With r2SCAN+SOC, we obtain for BrClEu₂F₂ (P4mm) a spin magnetisation of 1.32 T.
With r2SCAN+rVV10, we obtain for the iron tantalum sulfide Fe₂TaS₃ (P2₁/m) a magnetisation of 0.53 T and a spin polarisation at Fermi level of -54 %.
With r2SCAN+U, we obtain for the sodium iron molybdenum oxide NaFe₂Mo₃O₁₂ (P1̄) an elastic constant (C24) of -4.5 GPa, an elastic constant (C25) of 2.8 GPa, an elastic constant (C26) of -8.4 GPa, an elastic constant (C34) of 8.0 GPa, an elastic constant (C35) of 9.0 GPa and an elastic constant (C36) of -9.3 GPa.
Calculations on Ga2Te3 (Cm) with r2SCAN+rVV10 yield a states at Fermi level with spin-orbit coupling of 0.25 per eV per atom.